Calculated properties

Q: What does optB88-vdW//r2SCAN+rVV10 give for the reaction O-H* + TiCl4 → O-TiCl3* + HCl on Cu₂O(100) with a bridging OH density of 5.6 nm⁻², as a model of the native oxide on Cu (1.43 nm² of surface per supercell) (remark: not checked against measurements; other bonds change too)?
A: The reaction energy from the separated reactants to the adsorbed products is -1.37 eV, the ΔE, separated reactants → separated products is -0.83 eV and the desorption energy E_des of the gas-phase product is 0.54 eV.

Task: estimate the DFT-LDA result for wurtzite AlN with In on 25% of the cation sites, with the dopants filling whole columns along c (stress-free, Al36In12N48 cell) (remark: the same calculation in r2SCAN+rVV10 missed its lab check).
Answer: thickness-extensional coupling factor squared, k_t² 6.2 %